compound & case & theory & remark & shortest distance from the molecule's H to the surface's Cl [Å] & net Bader charge of the adsorbed molecule [e] \\
\hline
chlorinated monoclinic HfO2(-111), with 2.3 terminal Cl and 6.9 bridging Cl per nm² & tetrakis(ethylmethylamido)hafnium adsorbed, 1.31 nm² cell & r²SCAN+rVV10 & includes the strain of a crowded layer & 2.73 & 0.04 \\